LDA run on Ti2NbSn intermetallic (Cmcm, No. 63), (001)-oriented surface, d_slab = 9.4 Å finished: WF = 4.26 eV
HSE12 run on strontium indium iodide (SrIn2I4) (C2/m, No. 12), (100)-oriented surface, d_slab = 12.2 Å finished: calculated bandgap energy = 3.36 eV
SevenNet-0 (machine-learned potential) run on hafnium silicide (Hf3Si2) (P4/mbm, No. 127), Al_Si defect, site fraction 1/12 finished: substitution energy = 1.23 eV
HSE06 run on Zr6GaBi2 intermetallic (P-62m, No. 189) finished: D(E) averaged from about 0.4 eV below to about 0.4 eV above EF = 0.317 states/eV per atom